Calculated properties

Formula & Space group & System & Functional & Remark & Result \\
\hline
Hf$_3$S$_2$Se$_8$Ta$_2$ & Cm, no. 8 & neutral vacancy on the Ta sublattice (next to 1 S and 5 Se), 30-atom supercell & HSE06+D3(BJ) & - & mean density of states in a window of roughly ±0.4 eV centred on E$_F$ 0.199 states/eV per atom \\
NbMn8Ru3 & P3m1 & neutral Mn vacancy (site 1 of 4), 36-atom cell & HSE06 & - & mean density of states in a window of roughly ±0.4 eV centred on E$_F$ 0.692 states/eV per atom \\
(100) Ag$_2$NiZn$_5$ surface & I4/mmm, no. 139 & 6.0 Å slab & r2SCAN & - & specific surface energy 1.2 J/m^2 \\
CdI2-type PdTe$_2$ & - & Cl dopant on a Te site, 1 of 36 replaced & LDA & - & mean density of states in a window of roughly ±0.4 eV centred on E$_F$ 0.500 states/eV per atom \\
Ge$_2$N$_8$Si$_3$Zr & Imm2, no. 44 & C dopant on a N site (next to 1 Ge and 3 Si), 1 of 16 replaced & HSE06 & - & calculated widest DOS gap near the Fermi level E$_F$ 1.818 eV; calculated energy gap between occupied and unoccupied states 0.000 eV; total magnetization of the cell 1 μB; maximum local spin moment 0.320 μB \\
Ni6TiGe4 & P-6m2 & - & r²SCAN-L & - & mean density of states in a window of roughly ±0.4 eV centred on E$_F$ 0.593 states/eV per atom \\
pyrite-type FeTe2 & Pa-3 & (001) surface, 15.4 Å film & r2SCAN & - & average distance from each atom to its closest neighbor 2.543 Å; film thickness (nucleus to nucleus) 14.15 Å; shortest interatomic distance 2.465 Å \\
Sn$_2$Sr$_3$Zn$_2$ & C2/m, no. 12 & Ca dopant on a Sr site (12-fold site), 1 of 15 replaced & r2SCAN & - & lattice parameter a 6.696 Å; b-axis length 19.24 Å; c-axis length 4.593 Å; average bond length at the dopant site (12 nearest neighbors) 3.551 Å; ΔV$_{atom}$/V$_{atom}$ -0.729 % \\
(001) In$_2$MgSr$_8$ surface & Immm, no. 71 & 16.1 Å slab & r²SCAN+D3(BJ) & - & work function Φ 2.9 eV \\
Zn3Se2Te & I-4m2 & As substituting for Se, 1 in 10 & r²SCAN+D3(BJ)-ATM & - & calculated widest DOS gap near the Fermi level E$_F$ 1.612 eV; calculated energy gap between occupied and unoccupied states 0.000 eV \\
HfSnS2Te2 & P3m1 & - & rVV10 & - & lattice parameter a 3.868 Å; c-axis length 25.58 Å \\
P$_3$Tc$_2$ & C2/m, no. 12 & neutral vacancy on the P sublattice (site 3 of 3), 30-atom supercell, P-rich conditions & HSE06 & doubtful: it includes the strain energy of another functional's geometry & formation energy E$_f$ 2.5 eV \\
HfSbTe & Immm & - & TM & doubtful: it includes the strain energy of another functional's geometry & formation enthalpy -0.7 eV per atom \\
Mo$_5$N$_4$Ti$_2$V & Pmm2, no. 25 & neutral vacancy on the Mo sublattice (site 1 of 5), 24-atom cell, chemical potentials of the pure elements & PET-MAD-S 1.6 (machine-learned potential) & - & formation energy E$_f$ 2.2 eV \\
Ir2AuSi2 & I4/mmm & (101) surface, 10.4 Å film & r2SCAN & - & work function Φ 4.6 eV \\
Y2Cu2Te & P-6m2 & Co substituting for Cu (site 2 of 2), 1 in 12 & r2SCAN & - & lattice parameter a 4.116 Å; c-axis length 7.861 Å; average bond length at the dopant site (3 nearest neighbors) 2.367 Å; ΔV$_{atom}$/V$_{atom}$ -0.433 % \\
BeZn3Te4 & I-42m & - & r2SCAN & - & calculated widest DOS gap near the Fermi level E$_F$ 2.292 eV; calculated energy gap between occupied and unoccupied states 2.292 eV \\
CaTiIr2Ge & I-4m2 & (100) surface, 6.0 Å film & r2SCAN & - & average distance from each atom to its closest neighbor 2.565 Å; film thickness (nucleus to nucleus) 4.097 Å; shortest interatomic distance 2.404 Å \\
(11-20) IPSrZr surface & R3m, no. 160 & 4.0 Å slab & HSE12 & - & calculated lowest direct bandgap 0.564 eV \\
(10-10) Al$_3$CuIr$_2$Ru$_2$ surface & R-3m, no. 166 & 6.1 Å slab & HSE06 & - & calculated electronic band gap 0.0 eV \\
Cr$_2$TaW & Fm-3m, no. 225 & - & LDA (VWN) & - & mean density of states in a window of roughly ±0.2 eV centred on E$_F$ 0.607 states/eV per atom; average electron speed at the Fermi level 5.029 10⁵ m/s \\
Mg5Pt2 & C2/c & (001) surface, 3.7 Å film & HISS & - & calculated electronic band gap 0.0 eV \\
Co$_4$Rh$_3$ & Imm2, no. 44 & - & HSE06 & - & magnetization M 1.6 μB per atom \\
Nb$_4$Pt & Fmmm, no. 69 & - & PBEsol & - & mean density of states in a window of roughly ±0.4 eV centred on E$_F$ 0.981 states/eV per atom \\